cubic RuCu$_{3}$Al$_{8}$ (Pm$\bar{3}$m), neutral Al vacancy, 24-atom supercell | DFT (r2SCAN) | mean outward shift of the defect site's first shell of neighbours -0.020 Å | largest shift of a host atom 0.100 Å
hexagonal Y$_{6}$PdIn$_{2}$ (P$\bar{6}$2m), neutral In vacancy, 27-atom supercell | DFT (r2SCAN) | mean outward shift of the defect site's first shell of neighbours -0.030 Å | largest shift of a host atom 0.455 Å
tetragonal ScPtPdZn (I$\bar{4}$m2), neutral Pt vacancy, 32-atom supercell | DFT (r2SCAN) | mean outward shift of the defect site's first shell of neighbours -0.010 Å | largest shift of a host atom 0.091 Å
hexagonal Nb$_{2}$NiAl$_{3}$ (P6$_{3}$/mmc), neutral antisite Al on the Nb sublattice, 36-atom supercell | DFT (r2SCAN) | mean outward shift of the defect site's first shell of neighbours 0.017 Å | largest shift of a host atom 0.055 Å
cubic BaLaAl$_{2}$O$_{6}$ (Fm$\bar{3}$m), neutral La vacancy, 40-atom supercell | DFT (r2SCAN) | mean outward shift of the defect site's first shell of neighbours 0.112 Å | largest shift of a host atom 0.112 Å
tetragonal BaPtSn$_{3}$ (I4mm), neutral Pt vacancy, 25-atom supercell | DFT (r2SCAN) | mean outward shift of the defect site's first shell of neighbours -0.051 Å | largest shift of a host atom 0.074 Å
cubic ordered Mg$_{0.25}$Zn$_{0.75}$Se (P$\bar{4}$3m), neutral Mg vacancy, 32-atom supercell | DFT (r2SCAN) | mean outward shift of the defect site's first shell of neighbours -0.158 Å | largest shift of a host atom 0.158 Å
triclinic ordered Sn$_{0.3125}$Ge$_{0.375}$Si$_{0.3125}$ (P1), neutral antisite Sn on the Ge sublattice (site 5 of 6), 32-atom supercell | DFT (r2SCAN) | mean outward shift of the defect site's first shell of neighbours 0.110 Å | largest shift of a host atom 0.154 Å
InGaAlP3 (Pm), neutral In-on-Al antisite (site 2 of 2), 24-atom cell | DFT (r2SCAN) | mean outward shift of the defect site's first shell of neighbours 0.121 Å | largest shift of a host atom 0.138 Å
triclinic Sn$_{3}$Ge$_{4}$Si$_{5}$ (P1), neutral Ge vacancy (site 1 of 4), 24-atom supercell | DFT (r2SCAN) | mean outward shift of the defect site's first shell of neighbours -0.594 Å | largest shift of a host atom 1.935 Å
tetragonal BaZn$_{2}$GaP (I4mm), neutral P vacancy, 25-atom supercell | DFT (r2SCAN) | mean outward shift of the defect site's first shell of neighbours 0.210 Å | largest shift of a host atom 0.376 Å
orthorhombic calcium hafnate (CaHfO$_{3}$) (Imma), neutral O vacancy (3-fold site), 30-atom supercell | DFT (r2SCAN) | mean outward shift of the defect site's first shell of neighbours 0.014 Å | largest shift of a host atom 0.035 Å
monoclinic PTO (PbTiO$_{3}$) (P2$_{1}$/m), neutral Pb vacancy, 30-atom supercell | hybrid DFT (HSE06) | mean outward shift of the defect site's first shell of neighbours 0.202 Å | largest shift of a host atom 0.792 Å
Ga5Al2As4Sb3 (P1), neutral As vacancy (site 2 of 4), 42-atom cell | DFT (r2SCAN) | mean outward shift of the defect site's first shell of neighbours -0.198 Å | largest shift of a host atom 0.704 Å
orthorhombic InGa$_{2}$AlAs$_{4}$ (Pmm2), neutral antisite Al on the In sublattice, 32-atom supercell | DFT (r2SCAN) | mean outward shift of the defect site's first shell of neighbours -0.136 Å | largest shift of a host atom 0.143 Å
cubic V$_{3}$Ir$_{4}$Al$_{8}$ (Pm$\bar{3}$m), neutral Ir vacancy (14-fold site), 30-atom supercell | DFT (r2SCAN) (remark: doubtful: the run may have ended in a false, metastable or unconverged electronic or spin state) | mean outward shift of the defect site's first shell of neighbours -0.075 Å | largest shift of a host atom 0.869 Å
trigonal GaAlAsSb (P3m1), neutral antisite Ga on the Sb sublattice (next to 4 Ga), 36-atom supercell | DFT (r2SCAN) | mean outward shift of the defect site's first shell of neighbours -0.157 Å | largest shift of a host atom 0.179 Å
trigonal BaSrPd$_{2}$Zn$_{2}$ (P$\bar{3}$m1), neutral antisite Sr on the Ba sublattice, 24-atom supercell | DFT (r2SCAN) | mean outward shift of the defect site's first shell of neighbours -0.034 Å | largest shift of a host atom 0.040 Å
tetragonal LaAu$_{2}$Ge$_{2}$ (I4/mmm), neutral La vacancy, 25-atom supercell | DFT (r2SCAN) | mean outward shift of the defect site's first shell of neighbours 0.004 Å | largest shift of a host atom 0.060 Å
orthorhombic NiTeO$_{4}$ (Imma), neutral Ni vacancy, 24-atom supercell | DFT (r2SCAN) (remark: not the ground state) | mean outward shift of the defect site's first shell of neighbours 0.186 Å | largest shift of a host atom 0.315 Å
tetragonal Rh$_{3}$Al (P4/mbm), neutral antisite Al on the Rh sublattice (12-fold site), 32-atom supercell | DFT (r2SCAN) | mean outward shift of the defect site's first shell of neighbours 0.005 Å | largest shift of a host atom 0.124 Å
Ti3Ta3C4Si2 (P-3m1), neutral Si vacancy, 48-atom cell | DFT (r2SCAN) | mean outward shift of the defect site's first shell of neighbours 0.002 Å | largest shift of a host atom 0.108 Å
tetragonal Y$_{2}$AgZn$_{4}$Al$_{3}$ (P$\bar{4}$m2), neutral Zn vacancy (site 3 of 3), 30-atom supercell | DFT (r2SCAN) | mean outward shift of the defect site's first shell of neighbours -0.504 Å | largest shift of a host atom 1.943 Å
rhombohedral LaRbS2 (#166), point defect V_{Rb} (q = 0), supercell of 28 atoms | DFT (r2SCAN) | mean outward shift of the defect site's first shell of neighbours 0.066 Å | largest shift of a host atom 0.085 Å